## Al/W co-doped tetragonal ZrO2 (P42/nmc) with 12.5% Al and 6.25% W on the cation sites, σ = 0, single SQS configuration, Zr26Al4W2O64
PBEsol results
remark: the same calculation in r2SCAN+rVV10 missed its lab check; the tetragonal cell is distorted, and is tetragonal only on average
relative energy (monoclinic phase = 0): 9.1 meV per formula unit

## Be-doped AlAs (F-43m, 6.25% of Al sites substituted, 1.4×10²¹ cm⁻³), non-SOC calculation, ordered array of neutral impurities, host at its undoped r2SCAN lattice constants
TASK on r2SCAN geometries results
remark: the same calculation in HSE06 missed its lab check
hole optical mass from rigid-band filling of the pure host to the same carrier concentration: 0.575 m_e
ħω_p (unscreened, undoped host in the RBA, equal hole density): 1.81 eV

## amorphous ternary oxide containing indium and gallium in a mole ratio of 3 to 1, In atom (bonded to 6 O; 3.58 Å from the defect) at interstitial H (charge -1; as a hydroxyl; nearest metals Ga at 2.4 Å, In at 2.6 Å, In at 2.7 Å, In at 2.8 Å and In at 2.9 Å)
HSE06 on r2SCAN geometries results
remark: such values missed their lab check, which had only other elements; a learned potential made the glass; metals trap two of the electrons, and in HSE06 such forms are almost never as stable as charge +1; includes a lasting rearrangement of the glass
indium-115 quadrupolar coupling C_Q: 156 MHz

## amorphous ternary oxide containing indium and zinc in a mole ratio of 2 to 1, Zn atom (bonded to 5 O at 1.98 to 2.21 Å), sample 3, generated by quenching, no defect introduced
r2SCAN results
remark: such values missed their lab check; a learned potential made the glass
zinc-67 quadrupolar coupling C_Q: -12.1 MHz
electric-field-gradient (EFG) asymmetry η: 0.61

## Zr [P63/mmc], platinum impurity atoms dissolved
optB86b-vdW on r2SCAN geometries results
remark: the same calculation in r2SCAN missed its lab check on differences between solutes
activation energy for vacancy-mediated diffusion at equilibrium, referenced to the most stable site: 2.94 eV

## GaAs [F-43m], Al on Ga's site at the Ga core of the 90° Shockley partial, Burgers vector 1/6⟨112⟩, line along ⟨110⟩, glide plane (111), core structure: glide set, with the double-period reconstruction, one defect per 16.0 Å of line
r2SCAN results
nearest-neighbor distance of Al at the dislocation core, charge state 0: 2.47 Å
net atomic charge of Al at the dislocation core from Löwdin population analysis, charge state 0: 0.38 e
separation between the most favourable binding site and the centre of the dislocation core in charge state 0: 2.8 Å
excess Voronoi volume of its most stable site in the clean dislocation core, for charge state 0: 6.9 %

## α-Al2O3(0001), clean to start with, with oxygen replaced by 2 chlorine atoms at 2.9 per nm², recoil ejection of Cl from the surface, individual trajectory of chlorine recoiling perpendicularly outward from 0.24 Å below the slab's highest atom, initial kinetic energy 7.816 eV, 2 Cl–Al bonds to the surface, 0 K, 1.37 nm² cell
r2SCAN molecular dynamics results
remark: the fragment may still share charge with the slab where its flight was stopped
chlorine height increase Δh at 82.37 fs: 3.55 Å

## rhombohedral YOF [R-3m], substitutional arsenic impurity at the oxygen site (As_O)
r2SCAN with HSE06 band edges results
remark: an unsure finite-size correction; the host's gap may be too narrow; this method missed its lab check
charge-state transition level (+5/+3) referenced to the VBM: 2.56 eV
charge-state transition level (+5/+3) under the CBM: 4.08 eV

## Si0.5Ge0.5(100) p(2×2), clean, with buckled (asymmetric) dimers, etch step (*Ge)(*Si)(*SiI)GeI → (*Ge)(*Si)GeI2 + *Si (I moving from its neighbour; once the site has reacted with 1 I2), A_cell = 1.22 nm²
r2SCAN+rVV10 results
remark: one random arrangement of the alloy; other bonds change too; the product isn't quite the equation's
zero-point correction to the reaction energy: -0.02 eV

## clean Si(001)-2×1, strained by −3.0% in its plane, reaction In (second layer) + Si (top layer) → In (top layer) + Si (second layer) (direct exchange between the top two layers; the two bonded atoms swap places directly, with no adatom or vacancy to help), 2.22 nm² cell
transition-state theory on RPBE//r2SCAN+rVV10 results
remark: not checked against measurements; the surface rearranged as it relaxed; this method's largest rise lies between other states
log10 of the rate constant in s⁻¹ from an intermediate at 400 °C: 10.7
log10 of the rate constant in s⁻¹ from an intermediate at 600 °C: 11.3
log10 of the rate constant in s⁻¹ from an intermediate at 800 °C: 11.7
log10 of the rate constant in s⁻¹ from an intermediate at 1000 °C: 12.0

## α-cristobalite SiO2(101) surface with 4.9 single silanol groups per nm², band of the Si-O stretch of OH bonded to Si (mixed with the motion of the slab's own bonds; bend of OH bonded to Si; 7 modes per cell) at the reacting site after the step Sn-O-H* + HfCl4 → Sn-O-HfCl3* + HCl (earlier: SnCl4 binds at O-H and loses Cl as HCl, then H2O replaces the grafted group's Cl with OH, releasing HCl (three times)), 1.6 nm² per periodic cell
rev-vdW-DF2 results
remark: not checked against measurements; the product may have lower forms
surface-normal component of the infrared intensity per cell: 230 km/mol

## cristobalite-like GeSe2 [I-42d], substitutional copper impurity at the germanium site (Cu_Ge), optimal growth conditions for doping, Cu at -0.5 eV and Ge at -0.9 eV on a chemical-potential scale where the pure elements are 0
r2SCAN+rVV10 with HSE06 band edges results
remark: not checked against measurements
E_form (EF at midgap): 1.40 eV

## gaseous LaCp2Br, name: bromobis(cyclopentadienyl)lanthanum
ωB97M-V//ωB97X-D3(BJ) results
ΔE_relax (cation, neutral geometry → cation geometry): -0.51 eV
E(anion//anion) − E(anion//neutral): -0.10 eV

## interstitial H near the interface of SiO2 on relaxed Si0.25Ge0.75(001), in the Si0.25Ge0.75, 8.7 Å from interface 1, relaxed at charge +1 with bonds to 1 Ge + 1 Si and at charge -1 with bonds to 1 Si
HSE06 results
remark: one site in one model; its depth differs with its charge; this method missed its lab check; includes rebonding
ΔQ (+1/-1): 6.3 amu^½ Å

## amorphous Si3N4 with surface concentrations [F] = 4.3 nm⁻² and [NH] = 4.3 nm⁻², etch step (*N)SiF3 + HF(g) + HF(g) → *NH + HF(g) + SiF4(g) (HF breaking the last Si-N back bond, with a second HF as the proton's relay; once the site has reacted with 2 HF), four-coordinate Si site, Si-F = 1.57/1.57/1.58 Å and Si-N = 1.68 Å in the initial state, 1.68 Å bond dissociates, 1.16 nm² periodic cell
transition-state theory on RPBE//r2SCAN+rVV10 results
remark: r2SCAN+rVV10 missed its lab check on barriers; a higher saddle may lie on the way; a proton is already shared or passed in the adsorbed state; its edge-sharing tetrahedra may be unusually reactive; one patch of a glass that a learned potential made; one site of one small amorphous model; the reference surface relaxed to a lower form; the surface is metastable, as it has a lower form
log10 of the rate constant in s⁻¹ for reaction from the adsorbed state at 25 °C: -10.7
log10 of the rate constant in s⁻¹ for reaction from the adsorbed state at 250 °C: -0.9
log10 of the rate constant in s⁻¹ for reaction from the adsorbed state at 600 °C: 4.4

## amorphous phase of In-Ga-Zn-O with 1:4:1 cation stoichiometry, O atom (neighbours Ga at 1.80 Å (which has 4 O), Ga at 1.85 Å (4 O), Ga at 2.30 Å (4 O); 2.71 Å from the defect) at an O vacancy (charge +1; the missing O was bonded to 2 Ga and 1 Zn; nearest metals Ga at 1.7 Å, Ga at 2.5 Å, Zn at 2.6 Å, Ga at 2.9 Å and Ga at 3.5 Å)
LAK on r2SCAN geometries results
remark: not checked against measurements; a learned potential made the glass; it may ionize in a larger cell; this form is never the stable one in HSE06
isotropic ¹⁷O hyperfine constant a_iso: -123 MHz
¹⁷O hyperfine tensor eigenvalue closest to zero: -117 MHz
intermediate-magnitude ¹⁷O A-tensor principal component: -118 MHz
largest-magnitude principal value of the ¹⁷O hyperfine tensor: -134 MHz